First-principles data

Mg2 Mo1 O5 (Cmcm) / DFT-r2SCAN / hole effective mass mh* harmonically averaged over directions: 1.751 m0 / median of the optical transition energies: 5.239 eV
PSe2 (C2) / rev-vdW-DF2 (remark: doubtful: it relaxed to a cell whose proportions differ from the given one's by over 8%) / hole effective mass mh* harmonically averaged over directions: 0.590 m0
Ca1 Ge3 Ni3 O12 Si1 (R3̄) / DFT-r2SCAN (remark: doubtful) / hole effective mass mh* harmonically averaged over directions: 5.212 m0
O8 Pb3 Sb2 (C2/m), +3% biaxial strain parallel to (001) / rev-vdW-DF2 / hole effective mass mh* harmonically averaged over directions: 1.482 m0 / energy relative to the unstrained structure: 5.113 meV per atom / mean in-plane stress (negative in compression): 1.775 GPa
As1 Rb2 Tl1 (Amm2) / DFT-PBEsol (remark: doubtful: the gap is so narrow that the bands may be inverted) / hole effective mass mh* harmonically averaged over directions: 0.521 m0
Be3 Cd4 S6 Se1 (R3m) / DFT-PBEsol / hole effective mass mh* harmonically averaged over directions: 0.511 m0
Hf2 S5 Se3 Sn2 (P3m1) / r2SCAN+D3(BJ) / hole effective mass mh* harmonically averaged over directions: 0.348 m0
KTaO3 (Pm-3m), +2% biaxial strain in the (110) plane / LMBJ (remark: doubtful) / hole effective mass mh* harmonically averaged over directions: 1.998 m0
2H-SnS2 (P-3m1), +1.2% shear strain between [1-100] and [11-20] / DFT (LDA) / hole effective mass mh* harmonically averaged over directions: 1.105 m0
Al6 As1 N5 (R3), +0.5% biaxial strain parallel to (0001) / DFT-r2SCAN / hole effective mass mh* harmonically averaged over directions: 0.841 m0 / energy relative to the unstrained structure: 0.650 meV per atom / mean in-plane stress (negative in compression): 1.904 GPa
monoclinic CBr₄ (C2/c), pressure: 8 GPa / vdW-DF2 (remark: doubtful) / hole effective mass mh* harmonically averaged over directions: 0.965 m0
K3Na2AuO2Te (P-4m2) / HLE17 / hole effective mass mh* harmonically averaged over directions: 1.441 m0
beta-Si₃N₄ (P6₃/m), -1.6% strain applied along the [0001] axis / DFT (LDA) / hole effective mass mh* harmonically averaged over directions: 1.009 m0
Bi2 Ca1 Hf1 O6 (P6̄m2) / mBEEF (remark: doubtful) / hole effective mass mh* harmonically averaged over directions: 2.993 m0
Cl6 Mg1 Zn2 (C2/m) / DFT-HSE06 (remark: doubtful) / hole effective mass mh* harmonically averaged over directions: 1.415 m0
Hg1 Mg3 S3 Te1 (R3m) / DFT-r2SCAN / hole effective mass mh* harmonically averaged over directions: 0.282 m0
O4 Ta1 Y1 (P4̄m2) / DFT-PBEsol / hole effective mass mh* harmonically averaged over directions: 1.330 m0
R-Nb2O5 (C2/m), -1.2% uniaxial strain along [001] / vdW-DF3-opt1 / hole effective mass mh* harmonically averaged over directions: 1.916 m0 / energy relative to the unstrained structure: 1.640 meV per atom / uniaxial tensile stress (negative in compression): -3.042 GPa
C3H8ClNO4 (P21/c), at 4 GPa / r2SCAN+D3(BJ) (remark: doubtful) / hole effective mass mh* harmonically averaged over directions: 3.448 m0
Mg3Hg3Se5Te (P3m1) / DFT-HSE06 (remark: doubtful: the gap is so narrow that the bands may be inverted) / hole effective mass mh* harmonically averaged over directions: 0.191 m0
Cl5 Cs2 In1 (P4/mmm), +1% strain along the [100] axis, no transverse cell relaxation / DFT-r2SCAN (remark: doubtful) / hole effective mass mh* harmonically averaged over directions: 1.825 m0
Ge1 S8 Sc4 Sn1 (R3m) / DFT-PBEsol / hole effective mass mh* harmonically averaged over directions: 0.781 m0
In1 O6 Pb1 Sb1 Sr1 (F4̄3m) / DFT-r2SCAN (remark: doubtful) / hole effective mass mh* harmonically averaged over directions: 1.263 m0
Mg2 O6 Si1 Zr1 (R3) / DFT-HSE06 (remark: doubtful) / hole effective mass mh* harmonically averaged over directions: 3.061 m0
Hg3 Pb1 Se3 Te1 (Cm) / vdW-DF-cx / hole effective mass mh* harmonically averaged over directions: 0.444 m0
Ag1 C2 N3 (Pnma) / DFT-PBEsol (remark: doubtful) / hole effective mass mh* harmonically averaged over directions: 1.194 m0
Ag2 Al2 S3 Te1 (C2) / DFT-r2SCAN (remark: doubtful) / hole effective mass mh* harmonically averaged over directions: 1.373 m0
CH4N2Se (P4/nmm), at 2 GPa / GLLB-SC / hole effective mass mh* harmonically averaged over directions: 1.781 m0
Ba1 Ge1 Li2 O4 (I4̄2m) / DFT-PBEsol (remark: doubtful) / hole effective mass mh* harmonically averaged over directions: 1.159 m0
Cu4 Ge1 Mg2 S6 Se2 Si1 (Cm), pressure: 20 GPa / DFT-PBEsol / hole effective mass mh* harmonically averaged over directions: 0.681 m0
Ga1 In1 O4 Zn1 (R3m), +3% biaxial strain in (112̄0), no Poisson relaxation / GAM / hole effective mass mh* harmonically averaged over directions: 1.125 m0 / energy relative to the unstrained structure: 19.82 meV per atom / mean in-plane stress (negative in compression): 8.598 GPa
Ga5 In3 S3 Se5 (P3m1), +1.5% biaxial strain parallel to (0001) / rev-vdW-DF2 / hole effective mass mh* harmonically averaged over directions: 0.156 m0 / energy relative to the unstrained structure: 3.175 meV per atom / mean in-plane stress (negative in compression): 1.382 GPa